DFT results

* HfAuAl(11-20) slab (space group P6$_3$/mmc, #194), thickness t = 6.7 Å: SCAN+rVV10 E$_{vac}$ − E$_F$ 4.82 eV